Simulation summary

Formula; Space group; Method; Result
Au₂Pd₂Sc; C2/m; DFT-r2SCAN; calculated band gap with SOC 0.00 eV
Ti5Ta2Nb; Fmm2; DFT-r2SCAN; ρλ product along the least favorable axis 10.0 ×10⁻¹⁶ Ω m²
Sr3LaCr2O8; Amm2; r2SCAN+U; E(VB) − E(VB−1) in the spin channel of the valence-band maximum 0.22 eV
SnRuCoZr; F-43m; DFT-r2SCAN; "real part of the dielectric constant at a wavelength of 633 nm 17; Im(ε) at 633 nm 11"
Ni₁₂MnCr₃; P4/mmm; DFT-r2SCAN; magnetic moment per atom 0.9 μB per atom
GaFe₂YC; Cmcm; DFT-r2SCAN; "stiffness matrix element C44 46.1 GPa; stiffness matrix element C55 98.2 GPa; stiffness matrix element C66 68.6 GPa"
Ca6GaSb2; P-62m; r2SCAN+rVV10; total spin magnetization with SOC 0.99 μB per formula unit
BiIBr₄; C2/c; r2SCAN+rVV10; "effective mass of electrons in the [101] direction 0.52 m0; effective mass mn* for electrons 3° away from [10−1] 5.8 m0; me* along b 6.3 m0"